DFT results

With LAK with a full core hole on r2SCAN geometries, we obtain for an O atom (neighbours Ga at 1.82 Å (which has 4 O), Zn at 1.93 Å (4 O), In at 2.11 Å (5 O)) in InGaZnO4 with an amorphous structure (undefected host, quenched structure no. 4, broadening width 1 eV, energies corrected to reproduce the experimental peak in ZnO) (remark: not checked against measurements; a learned potential made the glass) an O K-edge XANES peak height (absolute cross section, peak 1 of 3) of 1.05 Mb, an O K-edge absorption cross section at the 2nd of 3 peaks of 0.69 Mb and a photoabsorption cross-section σ at the 3rd of 3 O K-edge peaks of 0.45 Mb.